luzonite-type Ga0.75Al0.25As, Mo interstitial, ordered compound, μ_i set to the pure elements / rev-vdW-DF2 with HSE06 band edges (remark: a lower state may be missing; not checked against measurements) / defect formation energy with E_F halfway between the VBM and CBM 3.51 eV / stable charge state q at midgap E_F 0.00 e
BiSbTe3 in P2/m, Cu on Sb's site, an ordered alloy, with the pure elements as reservoirs / rev-vdW-DF2 with HSE06 band edges (remark: an unsure finite-size correction; not checked against measurements) / defect formation energy with E_F halfway between the VBM and CBM 0.55 eV / stable charge state q at midgap E_F -2 e
ordered Mg0.125Zn0.875Se in F-43m, substitutional Fe impurity at the Zn site, ordered alloy, Wyckoff 24g, coordinated by 4 Se at an average 2.46 Å, chemical potentials set to the elemental phases (all Δμ = 0) / r2SCAN with HSE06 band edges (remark: not checked against measurements) / defect formation energy with E_F halfway between the VBM and CBM 1.18 eV / stable charge state q at midgap E_F 0.00 e
B1 PbSe, substitutional Ca impurity at the Pb site, each chemical potential set to the energy per atom of the pure element / r2SCAN+rVV10 with HSE06 band edges (remark: not checked against measurements) / defect formation energy with E_F halfway between the VBM and CBM -3.19 eV / stable charge state q at midgap E_F 0.00 e
GaP (gallium phosphide), B interstitial, each chemical potential set to the energy per atom of the pure element / rev-vdW-DF2 with HSE06 band edges (remark: a lower state may be missing; not checked against measurements) / defect formation energy with E_F halfway between the VBM and CBM 3.98 eV / stable charge state q at midgap E_F 1 e
cristobalite-like GeSe2 in I-42d, Ta interstitial, each chemical potential set to the energy per atom of the pure element / r2SCAN+rVV10 with HSE06 band edges (remark: a lower state may be missing; not checked against measurements) / defect formation energy with E_F halfway between the VBM and CBM 1.45 eV / stable charge state q at midgap E_F 1 e
zircon-type HfSiO4, Cu interstitial, each chemical potential set to the energy per atom of the pure element / r2SCAN with HSE06 band edges (remark: a lower state may be missing; not checked against measurements) / defect formation energy with E_F halfway between the VBM and CBM 3.43 eV / stable charge state q at midgap E_F 1 e
ordered Mg0.5Zn0.5Se in P-4m2, Mn interstitial, ordered compound, μ_i set to the pure elements / DFT-HSE06 (remark: a lower state may be missing; a hybrid suits this metal reservoir poorly; not checked against measurements) / defect formation energy with E_F halfway between the VBM and CBM 0.16 eV / stable charge state q at midgap E_F 2 e / defect formation energy ΔH_D,q (q = +2, E_F = E_V) -2.78 eV / defect formation energy ΔH_D,q (q = +1, E_F = E_V) -0.63 eV
cubic ZnS, substitutional Ca impurity at the Zn site, each chemical potential set to the energy per atom of the pure element / rev-vdW-DF2 with HSE06 band edges (remark: not checked against measurements) / defect formation energy with E_F halfway between the VBM and CBM -1.50 eV / stable charge state q at midgap E_F 0.00 e
rhombohedral TiBaO3 in R3m, substitutional Zr impurity at the Ba site, each chemical potential set to the energy per atom of the pure element / DFT-HSE06 (remark: a hybrid suits this metal reservoir poorly; not checked against measurements) / defect formation energy with E_F halfway between the VBM and CBM -1.21 eV / stable charge state q at midgap E_F 2 e / defect formation energy ΔH_D,q (q = +2, E_F = E_V) -5.37 eV
ordered Ga0.875Al0.125As in F-43m, substitutional W impurity at the Ga site, atomically ordered alloy, substitution at the 4a Wyckoff site, 4 neighbouring As atoms, average site–As distance 2.46 Å, atoms exchanged with the pure elements / rev-vdW-DF2 with HSE06 band edges (remark: not checked against measurements) / defect formation energy with E_F halfway between the VBM and CBM 3.50 eV / stable charge state q at midgap E_F 1 e
ordered Ga0.5Al0.5Sb in P-4m2, substitutional Ge impurity at the Ga site, ordered compound, μ_i set to the pure elements / r2SCAN+rVV10 with HSE06 band edges (remark: not checked against measurements) / defect formation energy with E_F halfway between the VBM and CBM 0.95 eV / stable charge state q at midgap E_F 1 e
zircon (ZrSiO4), substitutional Zn impurity at the Si site, each chemical potential set to the energy per atom of the pure element / rev-vdW-DF2 with HSE06 band edges (remark: not checked against measurements) / defect formation energy with E_F halfway between the VBM and CBM 6.17 eV / stable charge state q at midgap E_F -2 e
GaAl7N8 in Cm, Sr on Al's site, an ordered alloy, on the 2a site with 4 N neighbours at a mean 1.90 Å, with the pure elements as reservoirs / rev-vdW-DF2 with HSE06 band edges (remark: not converged with the cell's size; not checked against measurements) / defect formation energy with E_F halfway between the VBM and CBM 4.73 eV / stable charge state q at midgap E_F -1 e
Ga3AlP4 in P-43m, interstitial W, an ordered alloy, with the pure elements as reservoirs / DFT-HSE06 (remark: a lower state may be missing; a hybrid suits this metal reservoir poorly; not checked against measurements) / defect formation energy with E_F halfway between the VBM and CBM 4.72 eV / stable charge state q at midgap E_F 1 e / defect formation energy ΔH_D,q (q = +3, E_F = E_V) 2.93 eV / defect formation energy ΔH_D,q (q = +2, E_F = E_V) 2.98 eV / defect formation energy ΔH_D,q (q = +1, E_F = E_V) 3.57 eV / defect formation energy ΔH_D,q (q = 0, E_F = E_V) 4.74 eV
ordered ZnSe0.25S0.75 in P-43m, Ni interstitial, ordered compound, μ_i set to the pure elements / DFT-HSE06 (remark: a lower state may be missing; a hybrid suits this metal reservoir poorly; not checked against measurements) / defect formation energy with E_F halfway between the VBM and CBM 1.23 eV / stable charge state q at midgap E_F 1 e / defect formation energy ΔH_D,q (q = +2, E_F = E_V) -0.71 eV / defect formation energy ΔH_D,q (q = +1, E_F = E_V) -0.29 eV / defect formation energy ΔH_D,q (q = 0, E_F = E_V) 1.86 eV